compound; case; theory; remark; ΔE relative to the O-site average, q = +2 [eV]
vacant O site in low-density amorphous InGaZnO4 (mass density 5.53 g/cm³); averaged over O sites with 2 In + 1 Ga neighbours; r2SCAN meta-GGA; "a learned potential made the glass; not checked against measurements"; 0.01